- bare Ru(0001), trimethylaluminium adsorbed on a full inhibitor layer of (dimethylamino)trimethylsilane (bound by SiMe3(NMe2) → SiC5H14N* + ½ H2; 1.9 per nm²), 1.57 nm² cell: r2SCAN+rVV10 (remark: the inhibitors move aside, over an unknown barrier) shortest distance from the molecule's Al to an inhibitor's N 2.10 Å, height of the precursor's Al above the undisturbed layer's top heavy atom 1.3 Å, net Bader charge of the adsorbed molecule 0.00 e